First-principles data

cubic TiNbMn4 (#216) / SCAN (remark: doubtful) / magnetization M: 0.90 μB per atom
cubic Ba2MnTeO6 (#225) / SCAN (remark: not the ground state) / magnetization M: 0.50 μB per atom
GdYMn2Fe2Si4 (C222) / HSE06 / magnetization M: 2.03 μB per atom
SrTiF5 (C2/c) / HSE06 / magnetization M: 0.14 μB per atom
Ta2FeCoNi4 (Cmmm) / r²SCAN / magnetization M: 0.41 μB per atom
cubic Co7Ga (#225) / PBEsol / magnetization M: 1.24 μB per atom
Sm3YO4Br4 (I4mm) / HSE06 (remark: doubtful: it relaxed to a cell whose proportions differ from the given one's by over 8%) / magnetization M: 1.25 μB per atom
ilmenite-type MnNiO3 (#148), -3% biaxial strain in the (0001) plane, other dimensions held / ωB97X / magnetization M: 0.20 μB per atom [lab value: unstrained MnNiO3 (R-3): saturation moment per atom 0.152 μB (0 K)]
NiPtBr6 (R-3) / SOGGA (remark: not the ground state) / magnetization M: 0.25 μB per atom
tetragonal RuTiAl (#107) / LAK / magnetization M: 0.33 μB per atom
rhombohedral Hf2Mn3Fe (#166), +2% uniaxial strain along [0001] / optB86b-vdW / magnetization M: 0.50 μB per atom
tetragonal YMn2Al2C (#123) / MS-PBEl / magnetization M: 0.38 μB per atom
cubic NaMoTl2F6 (#225), -1% biaxial strain in the (111) plane / EV93 / magnetization M: 0.30 μB per atom
CaFe2Al3 (P4/mmm), +1.12% shear strain between [110] and [001] / rev-vdW-DF2 / magnetization M: 0.17 μB per atom
orthorhombic Ni2Pd7 (#69) / r2SCAN+rVV10 / magnetization M: 0.48 μB per atom
NiWO4 (P2/c), -1% biaxial strain in the (001) plane / PBEsol0 (remark: not the ground state) / magnetization M: 0.33 μB per atom